We ran GGA-PBE on calcite-type CdCO₃ (+1.5% isotropic strain within the (101̄0) plane) and found that its directional harmonic mean hole mass ⟨1/mh*⟩⁻¹ is 1.752 m₀, its E_strain is 1.732 meV/atom and its average of the two in-plane principal stresses (tension taken as positive) is 1.748 GPa.
We ran GGA-PBEsol on RbAu3Se2 (space group P-3m1) (+3.6% biaxial strain in the (0001) plane, other dimensions held) and found that its directional harmonic mean hole mass ⟨1/mh*⟩⁻¹ is 0.469 m₀, its E_strain is 8.024 meV/atom and its average of the two in-plane principal stresses (tension taken as positive) is 1.139 GPa.
When MgCd3ZnTe5 (space group Cm) is calculated with GGA-PBEsol, the directional harmonic mean hole mass ⟨1/mh*⟩⁻¹ is 0.205 m₀.
When trigonal InGaAlP₃ (space group P3m1) (+2.4% shear deformation between [11̄00] and [0001]) is calculated with GGA-PBE, the directional harmonic mean hole mass ⟨1/mh*⟩⁻¹ is 0.243 m₀, the E_strain is 1.489 meV/atom and the shear stress τ is 0.884 GPa.
When CaCN2 (space group R-3m) (+3% shear strain between [0001] and [1-100]) is calculated with PW91, the directional harmonic mean hole mass ⟨1/mh*⟩⁻¹ is 0.894 m₀.
We ran r2SCAN+D4 on PbFCl-type BaFCl (at 1.5 GPa) and found that its directional harmonic mean hole mass ⟨1/mh*⟩⁻¹ is 1.488 m₀.
We ran PBE+D3(BJ) on monoclinic Hf₃TiS₈ (space group P2/m) (-0.75% isotropic strain within the (001) plane) and found that its directional harmonic mean hole mass ⟨1/mh*⟩⁻¹ is 0.567 m₀, its E_strain is 1.414 meV/atom and its average of the two in-plane principal stresses (tension taken as positive) is -1.328 GPa.
We ran PBE+D3(BJ) on trigonal WMoS₃Te (space group P3m1) and found that its directional harmonic mean hole mass ⟨1/mh*⟩⁻¹ is 0.843 m₀.
When cubic Pb₂ZrHfO₆ (space group Fm3̄m) is calculated with r²SCAN (remark: doubtful), the directional harmonic mean hole mass ⟨1/mh*⟩⁻¹ is 0.767 m₀.
We ran r²SCAN on cubic K₂NaAsCl₆ (space group Fm3̄m) (at 1 GPa) and found that its directional harmonic mean hole mass ⟨1/mh*⟩⁻¹ is 2.223 m₀.
When LuLaTa2O8 (space group P2) is calculated with GGA-PBE (remark: doubtful), the directional harmonic mean hole mass ⟨1/mh*⟩⁻¹ is 2.446 m₀.
When trigonal CdZn₂Te₃ (space group P3m1) (-1% strain applied along the [11̄00] axis) is calculated with GGA-PBE, the directional harmonic mean hole mass ⟨1/mh*⟩⁻¹ is 0.174 m₀, the E_strain is 0.486 meV/atom and the axial stress under uniaxial loading (tensile positive) is -0.493 GPa.
We ran GGA-PBE on ScNbO4 (space group P-4m2) (on the lattice of YNbO4) and found that its directional harmonic mean hole mass ⟨1/mh*⟩⁻¹ is 1.772 m₀.
When monoclinic CsH₂PO₃Te (space group Cm) is calculated with GGA-PBEsol (remark: doubtful), the directional harmonic mean hole mass ⟨1/mh*⟩⁻¹ is 1.758 m₀.
When In2Ga3AlP6 (space group Cm) is calculated with SCAN, the directional harmonic mean hole mass ⟨1/mh*⟩⁻¹ is 0.287 m₀.
We ran WC on tetragonal NaReO₄ (space group I4₁/a) and found that its directional harmonic mean hole mass ⟨1/mh*⟩⁻¹ is 2.961 m₀.
We ran GGA-PBEsol on monoclinic WMoO₆ (space group P2₁) (+3% strain applied along the [100] axis) (remark: doubtful) and found that its directional harmonic mean hole mass ⟨1/mh*⟩⁻¹ is 2.897 m₀.
When rhombohedral NaLiNb₂O₆ (space group R3) (-1.6% strain applied along the [0001] axis) is calculated with GGA-PBEsol, the directional harmonic mean hole mass ⟨1/mh*⟩⁻¹ is 2.555 m₀, the E_strain is 1.726 meV/atom and the axial stress under uniaxial loading (tensile positive) is -2.812 GPa.
When YLaSi2O7 (space group C2) is calculated with r²SCAN (remark: doubtful), the directional harmonic mean hole mass ⟨1/mh*⟩⁻¹ is 2.422 m₀.
We ran GGA-PBEsol on a sheet of Hf2TiS5Se (on the lattice of Hf2ZrS5Se) and found that its directional harmonic mean hole mass ⟨1/mh*⟩⁻¹ is 0.218 m₀.
We ran MS2 on monoclinic Sc₂In₂GaN₅ (space group Cm) and found that its directional harmonic mean hole mass ⟨1/mh*⟩⁻¹ is 0.473 m₀.
When HfSn3O8 (space group Pmmm) (+0.75% shear strain between [100] and [001]) is calculated with GGA-PBE (remark: doubtful: the differences between the cells may be largely numerical noise or rounding), the directional harmonic mean hole mass ⟨1/mh*⟩⁻¹ is 1.611 m₀.
When orthorhombic SnSi₄C₅ (space group Imm2) is calculated with LDA, the directional harmonic mean hole mass ⟨1/mh*⟩⁻¹ is 0.592 m₀.
We ran r²SCAN on monoclinic LaScSi₂O₇ (space group C2) (+1.6% isotropic strain within the (010) plane) and found that its directional harmonic mean hole mass ⟨1/mh*⟩⁻¹ is 2.426 m₀, its E_strain is 4.826 meV/atom and its average of the two in-plane principal stresses (tension taken as positive) is 3.975 GPa.